When the neutral Vac_W defect in Nb5W2 (I4/mmm, tetragonal) (35-atom cell) is calculated with r2SCAN meta-GGA, the DOS near E_F (about ±0.4 eV) is 1.039 states/eV per atom.

We ran GGA-PBEsol on the neutral Al_Ti defect (site 1 of 2) in Ti6CuAl (P-6m2, hexagonal) (24-atom cell) and found that its DOS near E_F (about ±0.4 eV) is 1.250 states/eV per atom.

We ran rev-vdW-DF2 on Au5Cu3 (P4/mmm, tetragonal) and found that its DOS near E_F (about ±0.4 eV) is 0.305 states/eV per atom.

We ran HSE12 on a neutral B interstitial in Mg3Ir2RhIn3 (P-62m) (27-atom cell) and found that its DOS near E_F (about ±0.4 eV) is 0.291 states/eV per atom.

When the neutral Vac_Hf defect (14-fold site) in Hf2Pd2Cu2InGa (P-4m2, tetragonal) (32-atom cell) is calculated with r2SCAN meta-GGA, the DOS near E_F (about ±0.4 eV) is 0.406 states/eV per atom.

We ran GGA-PBEsol on Cu substituting for Sn (site 2 of 2) in Sn3Sb2Se6 (P-31m) (1 in 9) (remark: doubtful) and found that its DOS near E_F (about ±0.4 eV) is 0.192 states/eV per atom.

We ran BLYP on the Ni_Co defect (site 5 of 6) in Co3Ag2 (P3m1, trigonal) (16.7% Ni) and found that its DOS near E_F (about ±0.4 eV) is 0.906 states/eV per atom, its electron spin polarization in an energy window around E_F is -62.80 %, its net spin magnetization integrated over the cell is 8.871 Bohr magnetons and its maximum local spin moment is 1.725 Bohr magnetons.

We ran DFT-LDA on AgIn3 (Pm-3m, cubic) (remark: doubtful) and found that its DOS near E_F (about ±0.4 eV) is 0.411 states/eV per atom.

When the Rh_Ni defect in CaF2-type NiSi2 (1 in 8) is calculated with GGA-PBEsol, the DOS near E_F (about ±0.4 eV) is 0.274 states/eV per atom.

We ran GAM on Pt substituting for Ni in HfZrNi2Ge4 (P4mm) (1 in 8) and found that its DOS near E_F (about ±0.4 eV) is 0.587 states/eV per atom.

We ran vdW-DF-C09 on FeAl6 (Cmcm, orthorhombic) and found that its DOS near E_F (about ±0.4 eV) is 0.335 states/eV per atom.

We ran N12 on W substituting for Cr in CrMnRh4Al2 (P4/mmm) (1 in 4) and found that its DOS near E_F (about ±0.4 eV) is 0.563 states/eV per atom, its electron spin polarization in an energy window around E_F is 52.93 %, its net spin magnetization integrated over the cell is 27.52 Bohr magnetons and its maximum local spin moment is 3.551 Bohr magnetons.